Calculated properties

hydrogenated amorphous silicon nitride (SiN:H) with 20% H (modelled as Si44N62H26), reaction Si-N + NH3 → Si-NH2 + H-N of one molecule with one Si-N bond, mean over 3 typical bonds | PBE0-D3(BJ) on r²SCAN+rVV10 geometries (remark: the same calculation in r2SCAN+rVV10 missed its lab check on reaction energies; the glass is a bond-switching model; at some sites the attacked bond doesn't fully break) | reaction energy (from the free gas and the empty glass, negative if favourable): 2.20 eV
Σ29 (423)[11-2] symmetric tilt grain boundary in bcc Mo | RPBE (remark: not checked against measurements) | work of separation: 3.88 J/m²
Langmuir–Hinshelwood step HI* + O* → OH* + I* on the (0001) surface of Ru precovered with 11.8 O per nm², cell cross-section 1.02 nm^2 | rev-vdW-DF2 (remark: this method missed its lab check on clean surfaces' barriers) | activation barrier from the separately adsorbed reactants: 0.34 eV | reverse activation barrier from the separately adsorbed products: 1.51 eV | energy of the transition state less that on the clean surface, both relative to the gas: 1.74 eV
clean cobalt (0001) surface, ordered monolayer of the amine C12H27N (R-NH2 → RNH2*, R = dodecyl), molecular coverage 3.81 nm⁻², 1 per periodic cell | BEEF-vdW on rev-vdW-DF2 geometries (remark: this kind of calculation missed its lab check; such changes were mostly too negative) | change in work function on coating: -2.52 eV
α-quartz silicon(IV) oxide, Se incorporated on the O sublattice (Se_O), total magnetization (μB): 2 for q = +2, 1 for q = +1, metastable minimum for q = +1 | DD-r²SCAN (remark: the spin is unsure; such barriers missed their lab check, and real ones can be far lower) | classical capture barrier from the configuration-coordinate curves (hole capture at charge +1): 1.28 eV | Marcus capture barrier (hole capture at charge +1): 1.04 eV
epsilon-Cu3Sn [Pmmn], r2SCAN structure, axes a < c < b | LAK + Boltzmann transport with a constant mean free path (remark: the same calculation in r2SCAN missed its lab check) | ordinary weak-field Hall coefficient at 295 K (negative if electron-like) (field along a): 0.805 ×10⁻¹⁰ m³/C | ordinary weak-field Hall coefficient at 295 K (negative if electron-like) (field along b): 1.14 ×10⁻¹⁰ m³/C | ordinary weak-field Hall coefficient at 295 K (negative if electron-like) (field along c): 1.65 ×10⁻¹⁰ m³/C | ordinary weak-field Hall coefficient at 295 K (negative if electron-like) (averaged over directions): 1.20 ×10⁻¹⁰ m³/C
Si–Si bond cleavage in the silicon cluster model Si(SiH₃)F₂-SiH₃ by OH⁻ in the presence of N(CH₃)₄⁺ in aqueous solution, associative route in 1 M pre-associated etchant with 3 extra explicit solvent waters | r²SCAN-D4/SMD//B3LYP-D4 (remark: this method missed its lab check; the change with temperature is unreliable) | log10 of the Eyring rate per bond in s⁻¹ (80 °C, 1 mol/L of preassociated etchant): 6.5
monoclinic HfO2 [P21/c], Zr on Hf's site next to a vacancy of O, on the O site with 4 Hf neighbours at a mean 2.20 Å, net spin 1 μB at charge -1 and 0 μB at charge -2 | HISS + one-dimensional multiphonon theory with HSE06 coupling (remark: the spin is unsure; such values missed their lab check badly, and real capture can be far faster) | direct multiphonon capture cross-section at 300 K (electron capture at charge -1): 9.4e-18 cm²
corundum (aluminum(III) oxide), Fe incorporated on the Al sublattice (Fe_Al), charge +1, spin 1, about C1 symmetry, nucleus: O with 3 Al at 1.89 to 2.01 Å and 1 Fe at 1.91 Å, 1.91 Å from the atom with the most spin | HSE06 | isotropic ¹⁷O hyperfine coupling a: -0.30 MHz | axial ¹⁷O hyperfine coupling b (A∥ = a + 2b): 3.45 MHz | quadrupole coupling eQVzz/h of ¹⁷O: -4.30 MHz | field-gradient asymmetry η: 0.78 | net spin on the atom (in its Voronoi cell): -0.015 electrons | net p spin on the atom (in its PAW sphere): -0.018 electrons
gas-phase reaction InMe2I → InMeI + Me | a collision-limit estimate on ωB97M(2)//PBE0-D3(BJ) (remark: not checked against measurements) | log10 of an upper bound on the high-pressure rate constant in s⁻¹ (200 °C): -10.8 | log10 of an upper bound on the high-pressure rate constant in s⁻¹ (300 °C): -5.7 | log10 of an upper bound on the high-pressure rate constant in s⁻¹ (400 °C): -2.1
aqueous cleavage of the Si-Sb bond of SiH2(OH)-SbH2 (a cluster model of antimony-doped silicon) by OH⁻, 1 M etchant, 3 more waters treated explicitly, direct channel with no intermediate adduct, distinct from the lowest-lying path found | LC-ωPBE-D3(BJ)/SMD//B3LYP-D4 (remark: this method missed its lab check) | Gibbs energy barrier at 25 °C (largest rise from the reactants or any minimum reached first): 63.5 kJ/mol
substitutional F at a top-layer Al site of the Al/Sc-terminated Al₃Sc(111) surface, F moves off-site on relaxation | RPBE on rescaled rev-vdW-DF2 geometries (remark: the same calculation in rev-vdW-DF2 missed its lab check on pure metals) | substitution energy (F taken from gaseous HF minus ½ H2, Al returned to solid Al): -0.91 eV | segregation energy (from the like site 4.9 Å deep, negative if this site is favored): -2.10 eV
a bilayer of WSSe (S-W-Se from the bottom) on MoSSe (S-Mo-Se from the bottom) in AbA AbA stacking, sites lettered from the bottom, anions in capitals, strained to a common lattice | HSE06-D3(BJ) on r²SCAN+rVV10 geometries (remark: not checked against measurements; sensitive to the layer spacing, which this method didn't relax) | energy relative to AbA BcB stacking: 131.63 meV per unit cell
monoclinic zirconium(IV) oxide, La incorporated on the Zr sublattice (La_Zr), charge +2, spin 3/2, about C1 symmetry, nucleus: Zr with 7 O at 2.01 to 2.35 Å, 6.66 Å from the atom with the most spin | PBEsol on HSE06 geometries (remark: a lower, rearranged state exists; the isotropic part is numerically unsure by about 3 MHz; the isotropic part lacks core polarization) | isotropic ⁹¹Zr hyperfine coupling a: 3.16 MHz
gas-phase reaction GaBr3 → GaBr2 + Br | CCSD(T)//PBE0-D3(BJ) (remark: not checked against measurements) | bond dissociation enthalpy at 298 K: 344.1 kJ/mol
gas-phase reaction CH3CH(CH3)NCHCH3 → CH3CHCH2 + CH3CHNH | PBE0-D3(BJ) (remark: not checked against measurements) | reaction enthalpy at 298 K: 101.1 kJ/mol | reaction entropy at 298 K and 1 bar: 174 J/(mol K)
N_O in amorphous In-Ga-Zn-O (In:Ga:Zn = 1:3:2), O site originally coordinated by two Ga at 1.86 and 1.89 Å and one In at 2.19 Å | HSE06 (remark: a learned potential made the glass; not checked against measurements, and a related check on crystals missed; one site in one model) | reaction energy of filling the O vacancy (negative if favourable) (from ½N2, charge 0 when empty and -1 when filled, Fermi level at the conduction band minimum): -0.64 eV | reaction energy of filling the O vacancy (negative if favourable) (from ½N2, charge +2 when empty and -1 when filled, Fermi level at the conduction band minimum): -1.57 eV
B segregated at the Σ9 (221)[11̄0] symmetric tilt grain boundary in fcc Rh, lowest-energy interstitial site, one solute atom per 0.87 nm² | r2SCAN (remark: this method missed its lab check) | segregation energy from an interstitial site in bulk Rh (negative if bound): -1.08 eV
a-InGaZnO₄ (cooling rate 270 K/ps), O atom (bonded to 2 In, 1 Ga and 1 Zn; 3.02 Å from the defect) at an O vacancy (charge 0; the missing O was bonded to 2 In and 1 Ga; nearest metals Ga at 1.1 Å, In at 2.0 Å, In at 3.0 Å, Zn at 3.2 Å and In at 3.6 Å) | r2SCAN (remark: not checked against measurements; a learned potential made the glass; includes a lasting rearrangement of the glass; with the core hole its sign may differ) | initial-state O 1s binding-energy shift (relative to its element's mean in the defect-free film): -0.11 eV | initial-state O 1s binding-energy shift (relative to the same atom without the defect): -0.25 eV
a single Ta adatom at a close-packed step of W(110) | transition-state theory on r²SCAN+rVV10 (remark: this method missed its lab check on barriers; the slab's magnetism may be an artefact) | rate per path of hopping on the terrace (25 °C): 0.19 s⁻¹ | rate per path of hopping on the terrace (100 °C): 73 s⁻¹ | rate per path of hopping on the terrace (250 °C): 65000 s⁻¹ | rate per path of hopping on the terrace (400 °C): 2.8e+06 s⁻¹
wurtzite Al₀.₇₅Sc₀.₂₅N co-doped with Zn on 4.17% of cation sites and O on 4.17% of anion sites, no applied stress, one SQS realization with cell contents Al₃₄Sc₁₂Zn₂N₄₆O₂, uniformly poled (one domain) | HSE06 (remark: not checked against measurements) | piezoelectric constant e33: 2.27 C/m² | piezoelectric constant e31: -0.69 C/m² | piezoelectric constant e15: -0.28 C/m² | piezoelectric constant e31,f of a clamped film: -1.88 C/m²
reaction in which H₂O₂ in water oxidizes the silicon–germanium bond of the SiGe model cluster SiH₂(OH)-Ge(GeH₃)₃, microsolvated by 3 additional H2O, c(etchant) = 1 mol/L, oxidation in multiple steps | r²SCAN-D4/SMD//B3LYP-D4 (remark: this method missed its lab check; the change with temperature is unreliable; ωB97M-V's barriers for Ge and SiGe are far above those from measured etch rates) | log10 of the Eyring rate per bond in s⁻¹ (80 °C, 1 mol/L of etchant): 1.7
Cu2O(100) with 5.6 bridging OH per nm² (a model of copper's native oxide), reaction OH* + H2 → H* + H2O, 1.43 nm² cell | rev-vdW-DF2//r²SCAN+rVV10 (remark: r2SCAN+rVV10 missed its lab check on barriers) | activation barrier (from the adsorbed state): 1.06 eV | transition-state energy (relative to the separated reactants): 0.99 eV
Si₃H₈* on Si-terminated PtSi(011) (setting with b < a < c) | rev-vdW-DF2 (remark: this method missed its lab check) | adsorption energy (negative if bound): -0.48 eV | formation energy (against SiH4(g) and H2(g)): -0.33 eV